{"compound": "indium gallium oxide (amorphous, 3 In per 1 Ga)", "system": "H atom (of a hydroxyl; nearest O at 0.987 and 1.56 Å; its O has Ga at 1.99 Å (which has 6 O), In at 2.13 Å (4 O)) at interstitial H (charge -1; as a hydroxyl; nearest metals Ga at 2.7 Å, Ga at 2.7 Å, In at 2.8 Å, In at 2.8 Å and Ga at 3.2 Å)", "method": "DFT (r2SCAN)", "remark": "such values missed their lab check, which had only other elements; a learned potential made the glass; metals trap two of the electrons, and in HSE06 such forms are almost never as stable as charge +1; includes a lasting rearrangement of the glass", "quadrupolar coupling C_Q(²H) [MHz]": 0.213, "quadrupole asymmetry parameter η": 0.09}
{"compound": "non-crystalline In–Ga–Zn oxide with [In]:[Ga]:[Zn] = 5:1:6", "system": "H atom (of a hydroxyl; nearest O at 0.969 and 2.54 Å; its O has Zn at 1.99 Å (which has 5 O), Zn at 2.05 Å (4 O)) at interstitial H (charge -1; as a hydroxyl; nearest metals Zn at 2.3 Å, Zn at 2.4 Å, Zn at 2.5 Å, In at 2.5 Å and Zn at 2.8 Å)", "method": "HSE06 on r2SCAN geometries", "remark": "such values missed their lab check, which had only other elements; a learned potential made the glass; it may ionize in a larger cell; metals trap two of the electrons, and in HSE06 such forms are almost never as stable as charge +1", "quadrupolar coupling C_Q(²H) [MHz]": 0.290, "quadrupole asymmetry parameter η": 0.04}
{"compound": "amorphous Ga-Zn oxide (Ga:Zn = 5:1)", "system": "H atom (neighbours Ga at 1.63 Å (which has 4 O), Ga at 2.08 Å (4 O); nearest O at 2.34 and 2.38 Å) at an O vacancy holding one H (charge -1; as H on metal; the missing O was bonded to 2 Ga and 2 Zn; nearest metals Zn at 1.6 Å, Ga at 1.8 Å, Ga at 2.1 Å, Zn at 2.2 Å and Ga at 3.2 Å)", "method": "LAK on r2SCAN geometries", "remark": "such values missed their lab check, which had only other elements; a learned potential made the glass; metals trap two of the electrons", "quadrupolar coupling C_Q(²H) [MHz]": 0.055, "quadrupole asymmetry parameter η": 0.39}
{"compound": "indium zinc oxide (amorphous, 2 In per 1 Zn)", "system": "H atom (neighbours In at 1.82 Å (which has 4 O), In at 1.89 Å (3 O); nearest O at 2.65 and 2.82 Å) at an O vacancy holding two H (charge 0; as two H on metals; the missing O was bonded to 4 In; nearest metals In at 1.7 Å, In at 2.4 Å, In at 2.4 Å, In at 2.8 Å and Zn at 3.7 Å)", "method": "HSE06 on r2SCAN geometries", "remark": "such values missed their lab check, which had only other elements; a learned potential made the glass; includes a lasting rearrangement of the glass", "quadrupolar coupling C_Q(²H) [MHz]": 0.061, "quadrupole asymmetry parameter η": 0.30}
{"compound": "gallium zinc oxide (amorphous, 1 Ga per 2 Zn)", "system": "H atom (of a hydroxyl; nearest O at 0.999 and 1.72 Å; its O has Ga at 1.89 Å (which has 4 O), Zn at 2.03 Å (4 O)) at interstitial H (charge +1; as a hydroxyl; nearest metals Ga at 2.4 Å, Zn at 2.4 Å, Zn at 2.5 Å, Zn at 2.9 Å and Zn at 3.0 Å)", "method": "HSE06 on r2SCAN geometries", "remark": "such values missed their lab check, which had only other elements; a learned potential made the glass; includes a lasting rearrangement of the glass", "quadrupolar coupling C_Q(²H) [MHz]": 0.197, "quadrupole asymmetry parameter η": 0.12}
{"compound": "indium gallium oxide (amorphous, 1 In per 1 Ga)", "system": "H atom (of a hydroxyl; nearest O at 0.973 and 2.25 Å; its O has Ga at 2.09 Å (which has 4 O), In at 2.40 Å (6 O), In at 2.40 Å (6 O)) at interstitial H (charge -1; as a hydroxyl; nearest metals Ga at 2.6 Å, In at 2.6 Å, In at 2.6 Å, Ga at 3.1 Å and In at 3.2 Å)", "method": "LAK on r2SCAN geometries", "remark": "such values missed their lab check, which had only other elements; a learned potential made the glass; it may ionize in a larger cell; metals trap two of the electrons, and in HSE06 such forms are almost never as stable as charge +1; includes a lasting rearrangement of the glass", "quadrupolar coupling C_Q(²H) [MHz]": 0.280, "quadrupole asymmetry parameter η": 0.03}
{"compound": "amorphous Ga-Zn oxide (Ga:Zn = 1:1)", "system": "H atom (neighbours Ga at 1.56 Å (which has 3 O), Ga at 1.99 Å (3 O); nearest O at 2.52 and 2.61 Å) at an O vacancy holding one H (charge -1; as H on metal; the missing O was bonded to 2 Ga and 1 Zn; nearest metals Ga at 1.7 Å, Ga at 2.0 Å, Zn at 2.2 Å, Ga at 3.6 Å and Ga at 3.6 Å)", "method": "LAK on r2SCAN geometries", "remark": "such values missed their lab check, which had only other elements; a learned potential made the glass; metals trap two of the electrons", "quadrupolar coupling C_Q(²H) [MHz]": 0.081, "quadrupole asymmetry parameter η": 0.19}
{"compound": "amorphous In-Ga-Zn oxide (In:Ga:Zn = 4:1:1)", "system": "H atom (neighbours Zn at 1.60 Å (which has 3 O), In at 1.83 Å (4 O); nearest O at 2.29 and 2.50 Å) at an O vacancy with one H 2.9 Å away (charge -1; as H on metal; the missing O was bonded to 3 In and 1 Zn; the metals nearest to the vacant site are In at 1.9 Å, In at 2.1 Å, Zn at 2.2 Å, In at 2.2 Å and In at 3.6 Å)", "method": "LAK on r2SCAN geometries", "remark": "such values missed their lab check, which had only other elements; a learned potential made the glass; it may ionize in a larger cell; metals trap two of the electrons, and in HSE06 such forms are almost never as stable as charge +1", "quadrupolar coupling C_Q(²H) [MHz]": 0.065, "quadrupole asymmetry parameter η": 0.60}
{"compound": "indium zinc oxide (amorphous, 5 In per 1 Zn)", "system": "H atom (neighbours In at 1.86 Å (which has 4 O), In at 2.04 Å (5 O); nearest O at 2.61 and 2.65 Å) at an O vacancy holding two H (charge +2; as one H on metal and a hydroxyl; the missing O was bonded to 3 In; nearest metals In at 2.0 Å, In at 2.1 Å, In at 2.3 Å, Zn at 3.4 Å and In at 3.6 Å)", "method": "DFT (r2SCAN)", "remark": "such values missed their lab check, which had only other elements; a learned potential made the glass", "quadrupolar coupling C_Q(²H) [MHz]": 0.061, "quadrupole asymmetry parameter η": 0.11}
{"compound": "indium zinc oxide (amorphous, 1 In per 2 Zn)", "system": "H atom (neighbours Zn at 1.87 Å (which has 3 O), In at 1.92 Å (5 O), Zn at 1.93 Å (4 O); nearest O at 2.52 and 2.63 Å) at interstitial H (charge -1; as H on metal; nearest metals Zn at 1.9 Å, In at 1.9 Å, Zn at 1.9 Å, Zn at 3.2 Å and Zn at 3.2 Å)", "method": "DFT (r2SCAN)", "remark": "such values missed their lab check, which had only other elements; a learned potential made the glass; usually not the lowest form at this charge; includes a lasting rearrangement of the glass; the sign means little, as η is near 1", "quadrupolar coupling C_Q(²H) [MHz]": 0.031, "quadrupole asymmetry parameter η": 0.92}
{"compound": "amorphous In-Zn oxide (In:Zn = 1:1)", "system": "H atom (of a hydroxyl; nearest O at 0.978 and 1.99 Å; its O has Zn at 2.01 Å (which has 4 O), Zn at 2.07 Å (5 O), In at 2.48 Å (5 O)) at interstitial H (charge -1; as a hydroxyl; nearest metals Zn at 2.4 Å, Zn at 2.5 Å, Zn at 2.8 Å, Zn at 2.8 Å and Zn at 2.8 Å)", "method": "HSE06 on r2SCAN geometries", "remark": "such values missed their lab check, which had only other elements; a learned potential made the glass; it may ionize in a larger cell; metals trap two of the electrons, and in HSE06 such forms are almost never as stable as charge +1", "quadrupolar coupling C_Q(²H) [MHz]": 0.260, "quadrupole asymmetry parameter η": 0.01}
{"compound": "non-crystalline In–Ga–Zn oxide with [In]:[Ga]:[Zn] = 3:2:1", "system": "H atom (neighbours In at 1.84 Å (which has 5 O), In at 1.93 Å (5 O); nearest O at 2.47 and 2.53 Å) at interstitial H (charge -1; as H on metal; nearest metals In at 1.8 Å, In at 1.9 Å, Ga at 2.9 Å, Ga at 3.0 Å and Ga at 3.1 Å)", "method": "DFT (r2SCAN)", "remark": "such values missed their lab check, which had only other elements; a learned potential made the glass; usually not the lowest form at this charge; includes a lasting rearrangement of the glass", "quadrupolar coupling C_Q(²H) [MHz]": 0.067, "quadrupole asymmetry parameter η": 0.15}
{"compound": "non-crystalline In–Ga–Zn oxide with [In]:[Ga]:[Zn] = 5:1:3", "system": "H atom (neighbours Zn at 1.68 Å (which has 4 O), In at 1.89 Å (5 O); nearest O at 2.40 and 2.60 Å) at interstitial H (charge -1; as H on metal; nearest metals Zn at 1.7 Å, In at 1.9 Å, Zn at 2.6 Å, In at 3.2 Å and In at 3.3 Å)", "method": "LAK on r2SCAN geometries", "remark": "such values missed their lab check, which had only other elements; a learned potential made the glass; usually not the lowest form at this charge; includes a lasting rearrangement of the glass", "quadrupolar coupling C_Q(²H) [MHz]": 0.065, "quadrupole asymmetry parameter η": 0.29}
{"compound": "non-crystalline In–Ga–Zn oxide with [In]:[Ga]:[Zn] = 2:3:1", "system": "H atom (neighbours Ga at 1.66 Å (which has 4 O), In at 2.38 Å (5 O); nearest O at 2.56 and 2.57 Å) at an O vacancy holding one H (charge +1; as H on metal; the missing O was bonded to 1 In, 2 Ga and 1 Zn; nearest metals Ga at 2.0 Å, Zn at 2.1 Å, In at 2.3 Å, Ga at 2.4 Å and Ga at 3.4 Å)", "method": "LAK on r2SCAN geometries", "remark": "such values missed their lab check, which had only other elements; a learned potential made the glass; includes a lasting rearrangement of the glass", "quadrupolar coupling C_Q(²H) [MHz]": 0.063, "quadrupole asymmetry parameter η": 0.13}
{"compound": "non-crystalline In–Ga–Zn oxide with [In]:[Ga]:[Zn] = 1:3:2", "system": "H atom (neighbours Ga at 1.55 Å (which has 3 O); nearest O at 2.48 and 2.64 Å) at an O vacancy with one H 3.8 Å away (charge -1; as H on metal; the missing O was bonded to 3 Ga; the metals nearest to the vacant site are Ga at 1.4 Å, In at 2.1 Å, Zn at 2.4 Å, Ga at 3.3 Å and Ga at 3.4 Å)", "method": "LAK on r2SCAN geometries", "remark": "such values missed their lab check, which had only other elements; a learned potential made the glass; metals trap two of the electrons, and in HSE06 such forms are almost never as stable as charge +1", "quadrupolar coupling C_Q(²H) [MHz]": 0.077, "quadrupole asymmetry parameter η": 0.09}